| Crystal | Space group | System | Theory | Result | measured |
|---|---|---|---|---|---|
| strontium indium tin sulfide (Sr$_{2}$In$_{2}$SnS$_{7}$) | P2$_{1}$/m | - | r2SCAN+rVV10 | shear modulus 29 GPa; Young's modulus 74 GPa | - |
| indium arsenide | - | - | HSEsol | electronic permittivity 12.06; lowest optical vibration at Γ 220 cm⁻¹; highest vibration at Γ, with the longitudinal shift 242 cm⁻¹ | electronic permittivity = 12.3 (cubic) |
| intermetallic LiCaPb | P-6m2 | - | the Boltzmann equation for a metal (r2SCAN, scaled by Ziman's formula, with PBEsol's spin-orbit correction) | phonon-limited resistivity at 77 K by Ziman's formula in r2SCAN, with any correction for spin-orbit coupling 15.08 μΩ cm | - |
| iron indium silicide (Fe$_{3}$InSi$_{2}$) | P6/mmm | (11-21) facet | r2SCAN | work function 4.2 eV | - |